DFT results

Compound, Case, Functional, Remark, Desorption energy of the etching product [eV]
five-coordinate site of α-AlF₃(011̄2), "reaction Al(tfac)3* → Al vacancy + Al(tfac)3(g) (tfac = trifluoroacetylacetonate) at a top Al atom (originally bonded to 5 F), 1.92 nm² surface cell", RPBE//r²SCAN+rVV10, not checked against measurements; a state may be metastable; crowded by its periodic images, -0.48